First-principles data

At the r2SCAN level, Ba3 In9 Pt2 in Immm shows a volume of 27.6 Å³/atom. According to r²SCAN+rVV10 shifted to the HSE06 gap, Cd2 Cl7 Cs1 Li2 in I4/mmm has a refractive index at long wavelengths of 1.79, an electronic permittivity of 3.21, a refractive index at 589 nm of 1.82, a birefringence at long wavelengths of 0.001, a birefringence at 589 nm of 0.002 and a Abbe number of 35. According to r2SCAN, Ag3 Ga2 Mg3 in P-62m has a states at the Fermi level of 0.23 per eV per atom. At the r2SCAN level, In2 Rh3 Zn2 in C2/m shows a states at the Fermi level per eV per atom of its element (Rh 4d) of 0.53, a states at the Fermi level per eV per atom of its element (Zn 3d) of 0.016, a states at the Fermi level per eV per atom of its element (In 5s) of 0.072 and a states at the Fermi level per eV per atom of its element (In 5p) of 0.30. According to r2SCAN, La2Ni3AuSb4 in P-4m2 has a mean interband ε2 from 800 to 2500 nm of 33. At the r2SCAN level, Rh1 Ru1 Sn1 Ti1 in F-43m shows a mean Bader charge (Ti) of 1.48 e, a mean Bader charge (Ru) of -0.96 e, a mean Bader charge (Rh) of -0.97 e and a mean Bader charge (Sn) of 0.44 e. According to r²SCAN+rVV10, Cr1 In1 S3 in Cmc2_1 has a nearest neighbours (In–S) of 2.40 Å and a nearest neighbours (Cr–S) of 2.42 Å. According to r2SCAN, CuMg2IrO6 in P1 has a formation energy of -1.61 eV/atom. At the r2SCAN level, C2 S1 V4 Zn1 in P-6m2 shows a wavelength (dip in reflectance) of 610 nm and a reflectance (dip in reflectance) of 51 %. According to r²SCAN+rVV10, C5H13N3O4S in P-1 has a nearest neighbours (H–O) of 0.98 Å, a nearest neighbours (H–N) of 1.01 Å, a nearest neighbours (C–H) of 1.08 Å, a nearest neighbours (C–O) of 1.27 Å, a nearest neighbours (C–N) of 1.31 Å and a nearest neighbours (C–S) of 1.75 Å. At the HSE06 level, CsMnCl4 in C2/m shows a theoretical least direct gap of 2.17 eV. At the r²SCAN+rVV10 level, CsTl3Cl6 in P21/c shows a formation energy of -1.35 eV/atom.